r2SCAN meta-GGA predicts that Mg₃In₄ (space group No. 65) has a mean Bader charge (Mg) of 1.44 e and a mean Bader charge (In) of -1.08 e. r2SCAN meta-GGA predicts that ThPb₃ (space group No. 221) has a permittivity at 633 nm (ε1) of -14 and a permittivity at 633 nm (ε2) of 29. r2SCAN meta-GGA gives Mg₂NiIn₂ (space group No. 72) a permittivity at 633 nm (ε1) of -9.9 and a permittivity at 633 nm (ε2) of 18. r2SCAN+rVV10 predicts that TaNiS₃ (space group No. 11) has an interband ε2 (0.5 eV) of 30, an interband ε2 (0.75 eV) of 19, an interband ε2 (1 eV) of 12, an interband ε2 (1.25 eV) of 9.8, an interband ε2 (1.5 eV) of 9.4 and an interband ε2 (2 eV) of 8.1. r2SCAN meta-GGA predicts that SrCa₂YS₄ (space group No. 10) has a shear modulus of 45.2 GPa, a Young's modulus of 111 GPa, a Poisson ratio of 0.22, a density of 3.41 g/cm³, a hydrostatic bulk modulus of 67.0 GPa and a universal anisotropy index of 0.55. r2SCAN meta-GGA predicts that V₁₂Co (space group No. 166) has a field gradient Vzz (Co) of -2.85 ×10²¹ V/m², a field gradient's asymmetry (Co) of 0.00, a quadrupole coupling size (Co) of 29.0 MHz and a highest NQR line (Co) of 6.21 MHz. r2SCAN meta-GGA gives Sr₄Nb₂O₉ (space group No. 71) a mean Bader basin volume (Sr) of 17.7 Å³, a mean Bader basin volume (Nb) of 9.0 Å³ and a mean Bader basin volume (O) of 15.3 Å³. r2SCAN meta-GGA predicts that Ti₂ReB₂ (space group No. 127) has a bulk modulus of 263 GPa. HSE06 hybrid DFT gives Fr₂K₅O₂Cl₃ (space group No. 139) a calculated band gap of 2.19 eV. r2SCAN meta-GGA predicts that La₅Mg₂Sn (space group No. 139) has a states at the Fermi level of 1.02 per eV per atom. r2SCAN+U gives PbMn2F8 (space group I-42m) a site moments (Mn) of 3.28 μB. r2SCAN+rVV10 gives HfP₂Se₆ (space group No. 146) an electron mass (in the ab plane) of 1.4 m_e and an electron mass (along c) of 3.5 m_e. r2SCAN meta-GGA predicts that NbVMn₂ (space group No. 225) has a mean Bader charge (Nb) of 0.48 e, a mean Bader charge (V) of 0.63 e and a mean Bader charge (Mn) of -0.56 e. r2SCAN meta-GGA predicts that Y₂Cr₄Ga₃C₃ (space group No. 15) has a mean Bader charge (Y) of 1.67 e, a mean Bader charge (Cr) of 0.95 e, a mean Bader charge (Ga) of -0.72 e and a mean Bader charge (C) of -1.67 e. GW (G0W0@r2SCAN) gives Ni₂InSbO₆ (space group No. 146) a calculated band gap of 2.41 eV. r2SCAN meta-GGA predicts that Li₄CoH₆ (space group No. 128) has an absorption of a small sphere in water (400 to 700 nm) of 11 μm²/μm³ and an absorption of a small sphere in water (700 to 1350 nm) of 34 μm²/μm³.